cubic copper tin tungsten selenide Cu6SnWSe8 [F-43m, no. 216], self-trapped electron polaron by r2SCAN meta-GGA (remark: no self-trapped carrier was found) -> self-trapping energy EST 0.00 eV
kappa-alumina, small hole polaron by r2SCAN meta-GGA -> self-trapping energy EST 1.28 eV, energy level above the valence band maximum 2.84 eV, structural distortion energy ΔE_dist 1.56 eV, migration barrier 0.43 eV